[r²SCANh] Cu8Ge8O7N8S (Cm): net magnetic moment μ = 0.00 μB/atom
[r²SCAN+U] FeTi7F24 (P-1): net magnetic moment μ = 0.31 μB/atom
[DFT (r2SCAN)] ordered ZnSe0.5S0.5 (P-4m2): net magnetic moment μ = 0.00 μB/atom
[r²SCAN+U] Ti2SnO6 (C2/m): net magnetic moment μ = 0.00 μB/atom
[DFT (r2SCAN)] Cd2TeO5 (C2/c): net magnetic moment μ = 0.00 μB/atom
[r²SCAN+rVV10] HgTeSe2 (C2/m): net magnetic moment μ = 0.00 μB/atom
[DFT (r2SCAN)] Ba3Ni2O7 (I4/mmm) (remark: the magnetic order is undecided): net magnetic moment μ = 0.12 μB/atom
[DFT (r2SCAN)] ErNi2B (P6_222) (remark: 4f moments left out): net magnetic moment μ = 0.00 μB/atom
[DFT (r2SCAN)] Hf2Mn12P7 (P-6) (remark: the magnetic order is undecided): net magnetic moment μ = 0.00 μB/atom
[DFT (r2SCAN)] BaAu11Zn (C2/m): net magnetic moment μ = 0.00 μB/atom
[DFT (r2SCAN)] NbRu6Al5 (Immm): net magnetic moment μ = 0.00 μB/atom
[DFT (r2SCAN)] Na2Cu5Si4O14 (P-1): net magnetic moment μ = 0.00 μB/atom
[r²SCAN+rVV10] Ir2Pt (P-3m1): net magnetic moment μ = 0.00 μB/atom
[DFT (r2SCAN)] orthorhombic ferric molybdate: net magnetic moment μ = 0.00 μB/atom
[hybrid DFT (HSE06)] CaMg2P2 (P-3m1): net magnetic moment μ = 0.00 μB/atom
[DFT (r2SCAN)] La3Ni6Ga2 (Im-3m): net magnetic moment μ = 0.00 μB/atom
[DFT (r2SCAN)] Ir5Be6Ga (Immm): net magnetic moment μ = 0.00 μB/atom
[DFT (r2SCAN)] LaNi4In6 (I-42m): net magnetic moment μ = 0.00 μB/atom
[DFT (r2SCAN)] Ba5LaIr4O18 (P1): net magnetic moment μ = 0.04 μB/atom
[SCAN] Ba2Ag2Te3 (R-3m): net magnetic moment μ = 0.00 μB/atom
[DFT (r2SCAN)] Cd2ZnSe2S (Imm2): net magnetic moment μ = 0.00 μB/atom
[DFT (r2SCAN)] Y3Ni7Ge4 (Immm): net magnetic moment μ = 0.00 μB/atom
[DFT (r2SCAN)] Na4SeO5 (P-1): net magnetic moment μ = 0.00 μB/atom
[r²SCAN+rVV10] Cd2In2Se5 (R3m): net magnetic moment μ = 0.00 μB/atom